Calculated properties

We ran PBE on the H<sub>i</sub><sup>0</sup> defect in tetragonal W<sub>2</sub>B in I4/mcm (supercell size: 24 atoms) and found that its density of states within about 0.4 eV of the Fermi level is 0.517 states/eV per atom.

We ran r²SCAN on the Pt<sub>Ir</sub> defect in A15 Ti<sub>3</sub>Ir in Pm-3n (on 1 of 8 sublattice sites) and found that its density of states within about 0.4 eV of the Fermi level is 1.209 states/eV per atom.

We ran PBE on a neutral N interstitial in In in I4/mmm (27-atom cell) and found that its density of states within about 0.4 eV of the Fermi level is 0.457 states/eV per atom.

We ran r²SCAN on the Bi<sub>Te</sub> defect (site 1 of 4) in monoclinic Pt<sub>3</sub>Se<sub>2</sub>Te<sub>4</sub> in Cm (x_Bi = 12.5%) and found that its density of states within about 0.4 eV of the Fermi level is 0.263 states/eV per atom.

When the Se<sub>i</sub><sup>0</sup> defect in trigonal Pt<sub>2</sub>Se<sub>3</sub>Te in P-3m1 (supercell size: 36 atoms) is calculated with rev-vdW-DF2, the density of states within about 0.4 eV of the Fermi level is 0.311 states/eV per atom.

When 9R Li in R-3m is calculated with r²SCAN, the density of states within about 0.4 eV of the Fermi level is 0.432 states/eV per atom.

We ran PBEsol on the Co<sub>V</sub><sup>0</sup> defect in LiMgPdSn-type VFeCoSi (supercell size: 32 atoms) and found that its density of states within about 0.4 eV of the Fermi level is 0.758 states/eV per atom, its spin polarisation near the Fermi level is 37.82 %, its net spin moment of the cell is 15.77 μB and its largest spin moment on one atom is 1.225 μB.

We ran PBE on the P<sub>Se</sub> defect in umangite (Cu<sub>3</sub>Se<sub>2</sub>) (x_P = 25%) (remark: doubtful: the average over energy may be far from the value at the Fermi level itself, and can even change the other way) and found that its density of states within about 0.4 eV of the Fermi level is 0.521 states/eV per atom.

We ran rev-vdW-DF2 on Hf2ZrIn3C6 in P2/m and found that its density of states within about 0.4 eV of the Fermi level is 0.440 states/eV per atom.

When the V<sub>Sr</sub><sup>0</sup> defect in tetragonal SrCa in P4/mmm (supercell size: 32 atoms) is calculated with PBEsol, the density of states within about 0.4 eV of the Fermi level is 1.268 states/eV per atom.

When a neutral Ge-on-Sn antisite in GeSiCSn in P3m1 (36-atom cell) is calculated with r2SCAN+rVV10, the density of states within about 0.4 eV of the Fermi level is 0.071 states/eV per atom.

When trigonal TiPt<sub>2</sub>S<sub>2</sub>Se<sub>4</sub> in P3m1 is calculated with PBE+D3(BJ), the density of states within about 0.4 eV of the Fermi level is 0.296 states/eV per atom.